Computed values

PBE+U gives NiFeO2F2 (Pc, no. 7) a net moment of 0.00 μB/atom.